* one Co atom on free-standing monolayer h-BN with a single B vacancy, at 6% biaxial tension, where it lands: r2SCAN+rVV10 Bader charge of Co 1.31 e, Hirshfeld moment of Co 2.85 μB, net spin moment 4 μB, shortest Co-N distance 1.81 Å
* a-TiO2 with a surface OH coverage of 4.1 per nm², reaction C5H7O2* + H* → Hacac at a full inhibitor layer of acetylacetone (enol) (bound by Hacac + OH* → C5H7O2* + H2O; 2.0 per nm²), A = 1.46 nm² per cell: rev-vdW-DF2//r2SCAN+rVV10 (remark: r2SCAN+rVV10 missed its lab check on layers' densities and losses; a higher saddle may lie on the way; one patch of a glass that a learned potential made) activation barrier 0.40 eV